Calculated properties

According to rev-vdW-DF2, atomic N adsorbed on Ru(0001) precovered with 1.9 (MeCp) per nm² (1.59 nm² cell) has a closest N(ads)–Ru(surf) contact of 1.91 Å.